- MoSi2 [I4/mmm, No. 139], lanthanum-for-silicon substitution: optB86b-vdW on r²SCAN geometries (remark: not checked against measurements; may not be converged with the cell's size) heat of solution of lanthanum (references: bulk La and bulk Si) 4.37 eV